{"formula": "B₂PAs", "sg": "P4̄m2", "case": "at 4 GPa", "xc": "r2SCAN", "volume change [%]": -2.429}
{"formula": "Pt3Cu2", "sg": "R-3m", "case": "at 8 GPa", "xc": "r2SCAN", "volume change [%]": -3.196}
{"formula": "V₄MoAl", "sg": "P4/mmm", "case": "at 4 GPa", "xc": "r2SCAN", "volume change [%]": -2.034}
{"formula": "AlB₂N₃", "sg": "I4̄m2", "case": "at 3 GPa", "xc": "r2SCAN", "volume change [%]": -0.945}